Compound	Space group	Case	Theory	Remark	Result
amorphous In-Ga-Zn oxide (In:Ga:Zn = 2:1:3)	-	In atom (bonded to 5 O; 3.79 Å from the defect) at interstitial H (charge -1; as H on metal; nearest metals Zn at 1.7 Å, In at 1.9 Å, Zn at 2.9 Å, Zn at 3.4 Å and Ga at 3.5 Å)	r2SCAN	such values missed their lab check, which had only other elements; a learned potential made the glass; usually not the lowest form at this charge; includes a lasting rearrangement of the glass	¹¹⁵In quadrupolar coupling constant C_Q -308 MHz; η<sub>Q</sub> 0.23
amorphous indium gallium zinc oxide with an atomic ratio of In:Ga:Zn = 4:1:1	-	O atom (bonded to 2 In and 1 Ga; 3.09 Å from the defect) at an O vacancy with one H 4.2 Å away (charge -1; as H on metal; the missing O was bonded to 1 In and 2 Ga; the metals nearest to the vacant site are Zn at 1.7 Å, In at 1.8 Å, In at 2.3 Å, In at 2.4 Å and Ga at 3.5 Å)	HSE06 on r2SCAN geometries	such values missed their lab check; a learned potential made the glass; metals trap two of the electrons, and in HSE06 such forms are almost never as stable as charge +1	¹⁷O quadrupole coupling C_Q (eQV_zz/h) 3.85 MHz
an S vacancy with added 2 F near the interface of amorphous HfO2 on monolayer MoS2	-	1.5 Å into the monolayer MoS2 from interface 1	HSE06+D3(BJ)	one site in one model	net spin magnetic moment in charge state 0 0.00 μ_B
the reaction Cu(hfac)(cod)* → Cu(cod)* + hfac* on Al-terminated θ-CuAl2(001) precovered with 15.9 Al per nm²	-	1.83 nm² cell, cod: 1,5-cyclooctadiene, hfac: hexafluoroacetylacetonate	harmonic transition-state theory on optB88-vdW//rev-vdW-DF2	the same calculation in rev-vdW-DF2 missed its lab check on clean surfaces' barriers; the saddle has no imaginary mode on a rigid slab; may be too fast, as any rise to the separated fragments isn't counted	log10 of the reactive sticking probability at 300 °C 0.0
cubic (zinc-blende) ZnS(110) with a 1:1 H<sub>2</sub>S:top-layer Zn ratio, one third of the H<sub>2</sub>S split to SH + H	-	Cl atom (bonded to Mo; one of 2 alike) of intact adsorbed MoO2Cl2, coverage = 0.82/nm2	r2SCAN ΔSCF on r2SCAN+rVV10 geometries	not checked against measurements; the surface is metastable, as it has a lower form	Cl 2p3/2 BE shift (reference: Cl attached to Mo in MoO<sub>2</sub>Cl<sub>2</sub> vapor) -3.02 eV; Cl 2p3/2 binding-energy shift excluding final-state relaxation, relative to Cl bound to Mo in gaseous MoO<sub>2</sub>Cl<sub>2</sub> -1.54 eV; final-state term of ΔBE(Cl 2p3/2) vs. gas-phase MoO<sub>2</sub>Cl<sub>2</sub> (reference Cl bonded to Mo) -1.48 eV
clean Si(001)-(2×1) surface	-	band of the antisymmetric stretch of H bonded to Ge and Si (one mode per cell) at the reacting site after the step Ge2H6(g) → Ge2H5* + H* (at the two atoms of one dimer (bare Si and bare Ge)), cell area 2.4 nm²	r2SCAN+rVV10	not checked against measurements; the product may have lower forms	infrared intensity I<sub>⊥</sub> (per cell, field perpendicular to the surface plane) 140 km/mol
β-Si<sub>3</sub>N<sub>4</sub>(0001) slab capped with 6.0 OH/nm² and 6.0 NH/nm²	-	etch step (*N)2Si(OH)2 + H2O(g) + H2O(g) → (*N)Si(OH)3 + *NH + H2O(g) (H2O breaking the Si-N back bond, with a second H2O as the proton's relay; once the site has reacted with 1 H2O; the site also has a dative bond to *NH2), 1.50 nm² surface cell	HSE06-D3(BJ)//r2SCAN+rVV10	not checked against measurements; includes the relief of any strain from the step before; the surface is metastable, as it has a lower form	ΔE<sub>rxn</sub> with reactants and products at infinite separation 0.19 eV; energy of reaction from infinitely separated reactants to surface-bound products prior to desorption -0.24 eV
N penetration into hexagonal MoSi<sub>2</sub> through its Si-terminated (10-11) surface	-	5.6 at./nm² of adsorbed N (4 per simulation cell), weakest-bound atom migrating from the shallower (≤ 2.15 Å) to the deeper (2.15–4.3 Å) subsurface region, most stable site in each, others as surface spectators	BEEF-vdW + harmonic transition-state theory on rescaled rev-vdW-DF2 geometries and vibrations	not checked against measurements; the layer reconstructs the surface, and other reconstructions may be lower; metastable, as a structure with another adatom moved lies lower; a lower route may have been missed	log10 of the rate coefficient in 1/s at 200 °C -11.7; log10 of the rate coefficient in 1/s at 300 °C -7.4; log10 of the rate coefficient in 1/s at 400 °C -4.3
the reaction CO* → C* + O* on Si-terminated TaSi2(10-12) precovered with 5.9 O per nm²	-	1.53 nm² cell	optB88-vdW//rev-vdW-DF2	the same calculation in rev-vdW-DF2 missed its lab check on clean surfaces' barriers; the surface itself rearranges; the barrier may be too high, as the path starts above the reactants' lowest state	activation energy from the adsorbed reactant 1.33 eV; E<sub>TS</sub> − E(separately adsorbed products) 3.00 eV
reaction Ru(cymene)(chd)* → Ru(cymene)* + chd* on Ru(0001) precovered with 5.0 O per nm²	-	1.59 nm² cell, chd: 1,3-cyclohexadiene, cymene: p-cymene	harmonic transition-state theory on rev-vdW-DF2	this method missed its lab check on clean surfaces' barriers; the barrier may be too high, as the path starts above the reactants' lowest state; the path may rise further; only an estimate, as no saddle converged; may be too fast, as any rise to the separated fragments isn't counted	log10(k<sub>1</sub>/s⁻¹), forward step, T = 200 °C -0.3; log10(k<sub>1</sub>/s⁻¹), forward step, T = 300 °C 2.1; log10(k<sub>1</sub>/s⁻¹), forward step, T = 400 °C 3.7
Cu (copper)	Fm-3m	interstitial H paired with Zn substituting for Cu, separated by 3.10 Å, 3 host atoms adjacent to both, 6 Cu around H, 108-site supercell	r2SCAN	-	change in total relaxation volume on association of the two defects -0.1 Å^3; largest shift in position of any host atom 0.05 Å; Zn Bader charge 0.27 e; nearest Zn–Cu separation 2.54 Å; off-center displacement of Zn 0.01 Å; H Bader charge -0.28 e
SrHfO<sub>3</sub>-based perovskite alloy with 1 Zn on the Hf sublattice and 2 La on the Sr sublattice per 8 formula units	-	lowest in energy of the arrangements tried, cell shape and volume relaxed, space group P1	r2SCAN+rVV10	not checked against measurements	average Zn bond length 2.111 Å; shortest nearest-neighbour bond length at Zn sites 2.073 Å; effective CN of Zn atoms 5.9; maximum Zn displacement from the ideal position 0.04 Å; maximum O displacement from the ideal position 0.54 Å
HCOOH* dissociation to COOH* + H* on F/Mo(321) with 10.8 F atoms/nm²	-	surface cell area 1.11 nm²	r2SCAN+rVV10//rev-vdW-DF2	the same calculation in rev-vdW-DF2 missed its lab check on clean surfaces' barriers	activation energy from the adsorbed reactant 0.59 eV; coverage-induced shift of the transition-state energy from its clean-surface value, both relative to the gas phase 1.51 eV
near-interface V_N–H complex for h-BN on single-layer WSe<sub>2</sub>	-	1.9 Å into the h-BN from interface 1	TASK	one site in one model; shallow levels aren't counted; includes a wider rearrangement of the stack; its depth differs with its charge	charge state of lowest formation energy for E<sub>F</sub> from E<sub>v</sub> to E<sub>c</sub> of monolayer WSe<sub>2</sub> 0.00 e
amorphous Ga-Zn-O with Ga:Zn = 1:5	-	O atom (bonded to 4 Zn; 3.06 Å from the defect) at an O vacancy holding one H (charge -1; as H on metal; the missing O was bonded to 4 Zn; nearest metals Zn at 1.6 Å, Zn at 1.8 Å, Zn at 1.8 Å, Zn at 2.5 Å and Zn at 3.4 Å)	r2SCAN	such values missed their lab check; a learned potential made the glass; metals trap two of the electrons, and in HSE06 such forms are almost never as stable as charge +1; the sign means little, as η is near 1	¹⁷O quadrupole coupling C_Q (eQV_zz/h) 3.07 MHz; η<sub>Q</sub> 0.92
polar orthorhombic (Pca21) HfO<sub>2</sub> with S on 6.25% of the anion sites	-	Hf<sub>32</sub>O<sub>60</sub>S<sub>4</sub> periodic cell, no epitaxial constraint, relaxed lattice	LDA	not checked against measurements	average ion-clamped dielectric constant ε<sub>∞</sub> 5.66
initially adsorbate-free anatase TiO<sub>2</sub>(001) with 10.9 × 10¹⁴ O atoms/cm² replaced, 2 F for each O	-	1.28 nm² surface cell	r2SCAN+rVV10	a rebuilt layer, which a real surface needn't reach; the starting surface has a lower form	mean Bader charge before modification of surface Ti bonded to 3 F of the added atoms 2.30 e; mean net atomic charge (Bader) after modification, surface Ti with 3 added F neighbours 2.45 e; mean interatomic distance, prior to modification, along the Ti–O back bonds that stay intact, for surface Ti binding 3 added F 1.936 Å; mean Ti–O back-bond length after modification, intact back bonds of surface Ti bonded to 3 added F 1.974 Å
RuAl	Pm-3m	Ga on Al's site	optB86b-vdW on r2SCAN geometries	not checked against measurements	dissolution energy of Ga with elemental bulk Ga and Al as reference states 0.69 eV
pristine Ni(111)	-	ordered monolayer of the thiol C12H26S (R-SH → RS* + ½ H2, R = dodecyl), packing density 4.81 molecules/nm², 1 per supercell	r2SCAN+rVV10 on rev-vdW-DF2 geometries	not checked against measurements	reaction energy per molecule relative to the uncoated surface and gas-phase molecules (negative = favorable) -2.72 eV; work function Φ of the uncoated substrate 5.00 eV
substitutional phosphorus on the nitrogen sublattice of an unsupported β-ZrNCl monolayer	-	-	HSE06	a further charge may be stable	most positive thermodynamically stable charge 2 e; lowest stable charge state 0.00 e
zero-bias MIM junction of FE Hf<sub>0.5</sub>Zr<sub>0.5</sub>O<sub>2</sub>(001) (Pca2_1) with W(110) on both sides	-	8 cation planes thick, ordered alloy, bcc W strained to fit the film, single domain, polarization counted from cubic fluorite, with Ga in place of all the outermost cations and 1/2 O removed for each outermost cation at its top interface, polarized toward the top interface, at the interface that the polarization points away from	r2SCAN+rVV10	not checked against measurements; an interface reacted	interfacial Hf–W contact density (Hf in the film, W in the electrode) 15.1 per nm²; shortest Hf(film)–W(electrode) distance 2.94 Å; average Hf(film)–W(electrode) contact distance 3.52 Å
dangling-bond center As2O≡In• near the interface between HfO<sub>2</sub> and an In-terminated InAs(001) substrate	-	0.3 Å into the InAs from interface 1, the upper cation-terminated (001) face of InAs against HfO2, total charge 0, reaction: In• + HCl → In-Cl + H	r2SCAN	one path at one site in one model; the released atom ends up bonded, not free; the start is hardly a minimum; not checked against measurements	activation energy of the forward reaction 0.02 eV
Sr-Ge codoped zincblende GaN with 12.5% and 12.5% of the cations replaced, respectively	-	cell and ions relaxed to zero stress, single Ga<sub>36</sub>Sr<sub>6</sub>Ge<sub>6</sub>N<sub>48</sub> SQS cell	PBEsol	not checked against measurements	lattice parameter a 4.613 Å
TaN(001)/a-Al<sub>2</sub>O<sub>3</sub>/TaN(001) MIM structure	-	O atom (bonded to 2 Al at 1.80 to 1.95 Å and 1 Ta at 2.12 Å; 1.9 Å into the amorphous Al2O3 from the electrode's outer plane) in a stack	PBEsol ΔSCF on r2SCAN geometries	atoms' shifts narrowly missed their lab check; one small model of the interface; the stack has a lower, rebuilt form; the oxide's binding energies are probably too high	O 1s XPS peak position in binding energy (E<sub>F</sub> = 0, calibrated to one measured peak) 531.58 eV